Simulation summary

Q: What does r2SCAN+rVV10 give for a slab model of the orthorhombic Pca21 Hf0.5Zr0.5O2 (111) surface (free-standing, 10 cation layers) (polar axis c, Hf and Zr in alternate planes, with 4 H2O taken up on each face and 1 × (H⁺ taken off on the positive face and H⁺ added on the negative face) per 45 Å² cell) (remark: not checked against measurements)?
A: The interlayer relaxation between cation layers 7 and 8 relative to the bulk (numbered from the positive polar surface) is 0.0 %, the interlayer relaxation between cation layers 8 and 9 relative to the bulk (numbered from the positive polar surface) is -0.1 % and the interlayer relaxation between cation layers 9 and 10 relative to the bulk (numbered from the positive polar surface) is -0.3 %.